Calculations on KH2PO4 (potassium dihydrogen phosphate) (P21/c) with DFT (r2SCAN) yield a B/G of 1.93, a P-wave velocity V_P of 4.35 km s⁻¹, a speed of sound (transverse waves) of 2.41 km s⁻¹, a Debye velocity of 2.69 km s⁻¹, a Debye characteristic temperature of 349 K and an amorphous limit of the lattice thermal conductivity of 0.97 W/(m·K). Experiment gives KH2PO4 (I-42d) a longitudinal speed of sound of 5.5 km/s and a Debye temperature of 237 K (from elastic constants).
With DFT (r2SCAN), we obtain for TiNb10 (C2/m) (remark: metallic, and in good metals electrons carry most of the heat) a B/G of 6.76, a P-wave velocity V_P of 4.94 km s⁻¹, a speed of sound (transverse waves) of 1.74 km s⁻¹, a Debye velocity of 1.97 km s⁻¹, a Debye characteristic temperature of 225 K and an amorphous limit of the lattice thermal conductivity of 0.68 W/(m·K).
With DFT (r2SCAN), we obtain for Rh2Sr5 (C2/c) (remark: metallic, and in good metals electrons carry most of the heat) a B/G of 1.94, a P-wave velocity V_P of 3.20 km s⁻¹, a speed of sound (transverse waves) of 1.77 km s⁻¹, a Debye velocity of 1.97 km s⁻¹, a Debye characteristic temperature of 181 K and an amorphous limit of the lattice thermal conductivity of 0.36 W/(m·K).
With DFT (r2SCAN), we obtain for AsB2P (I-42d) a B/G of 1.00, a P-wave velocity V_P of 9.29 km s⁻¹, a speed of sound (transverse waves) of 6.08 km s⁻¹, a Debye velocity of 6.66 km s⁻¹, a Debye characteristic temperature of 851 K and an amorphous limit of the lattice thermal conductivity of 2.2 W/(m·K).